First-principles data

With the study of a defect (r2SCAN+rVV10, against HSE06's band edges, with one trapped carrier's self-interaction removed), we obtain for the point defect Zn_{In} in monoclinic CsInTe2 (space group C2/c) an impurity formation energy for a Fermi level at the center of the band gap of 0.17 eV.